According to LDA, wurtzite GaN with 25% Mg and 25% Ge on the cation sublattice (fully relaxed, single Ga24Mg12Ge12N48 SQS, single domain) (remark: not checked against measurements) has a stiffness coefficient C11 of 312 GPa, a stiffness coefficient C12 of 123 GPa, a stiffness coefficient C13 of 96 GPa, a stiffness coefficient C33 of 331 GPa and a stiffness coefficient C44 of 85 GPa.
At the HSE06 level, cation-codoped polar orthorhombic HfO2 containing Lu (3.12% of cation sites) and Nb (3.12% of cation sites) (at zero stress, single quasirandom Hf30LuNbO64 supercell without domain walls, tensor axes: 1 long axis, 3 along P (P = 0 in fluorite)) (remark: not checked against measurements) shows a stiffness coefficient C11 of 366 GPa, a stiffness coefficient C22 of 417 GPa, a stiffness coefficient C33 of 409 GPa, a stiffness coefficient C23 of 132 GPa, a stiffness coefficient C13 of 103 GPa and a stiffness coefficient C12 of 139 GPa.
At the r2SCAN+rVV10 level, wurtzite GaN with Y on 16.7% of the cation sites ((0001) film at +1% biaxial strain, one quasi-random Ga40Y8N48 cell, single domain) (remark: not checked against measurements) shows a stiffness coefficient C11 of 277 GPa, a stiffness coefficient C12 of 125 GPa, a stiffness coefficient C13 of 109 GPa, a stiffness coefficient C33 of 269 GPa and a stiffness coefficient C44 of 80 GPa.
According to LDA, polar orthorhombic (Pca21) ZrO2 with Ge on 6.25% of the cation sites ((111) film at 0% biaxial strain, one quasi-random Zr30Ge2O64 cell, single domain, axis 1 the long one and 3 along the polarization as counted from fluorite) (remark: not checked against measurements) has a stiffness coefficient C11 of 351 GPa, a stiffness coefficient C22 of 378 GPa, a stiffness coefficient C33 of 378 GPa, a stiffness coefficient C23 of 135 GPa, a stiffness coefficient C13 of 118 GPa and a stiffness coefficient C12 of 143 GPa.
At the HSE06 level, polar Pca2₁ HfO2 containing Co on 3.12% of cation sites together with compensating O-site vacancies on 1.56% of O sites (at zero stress, single quasirandom Hf31CoO63 supercell without domain walls, tensor axes: 1 long axis, 3 along P (P = 0 in fluorite)) (remark: not checked against measurements) shows a stiffness coefficient C11 of 360 GPa, a stiffness coefficient C22 of 404 GPa, a stiffness coefficient C33 of 406 GPa, a stiffness coefficient C23 of 129 GPa, a stiffness coefficient C13 of 103 GPa and a stiffness coefficient C12 of 135 GPa.
At the HSE06 level, polar orthorhombic (Pca21) HfO2 with Sc on 3.12% of the cation sites and F on 1.56% of the anion sites (at zero stress, single quasirandom Hf31ScO63F supercell without domain walls, tensor axes: 1 long axis, 3 along P (P = 0 in fluorite)) (remark: not checked against measurements) shows a stiffness coefficient C11 of 379 GPa, a stiffness coefficient C22 of 419 GPa, a stiffness coefficient C33 of 413 GPa, a stiffness coefficient C23 of 133 GPa, a stiffness coefficient C13 of 106 GPa and a stiffness coefficient C12 of 143 GPa.
At the LDA level, wz-AlN with a cation-site Y concentration of 16.7% ((0001) film, +2% biaxial strain, one Al40Y8N48 SQS, single-domain) (remark: not checked against measurements) shows a stiffness coefficient C11 of 291 GPa, a stiffness coefficient C12 of 125 GPa, a stiffness coefficient C13 of 117 GPa, a stiffness coefficient C33 of 242 GPa and a stiffness coefficient C44 of 103 GPa.
According to PBEsol, wz-AlN with a cation-site Sc concentration of 16.7% ((0001) film, +2% biaxial strain, one Al40Sc8N48 SQS, single-domain) (remark: not checked against measurements) has a stiffness coefficient C11 of 307 GPa, a stiffness coefficient C12 of 125 GPa, a stiffness coefficient C13 of 120 GPa, a stiffness coefficient C33 of 205 GPa and a stiffness coefficient C44 of 113 GPa.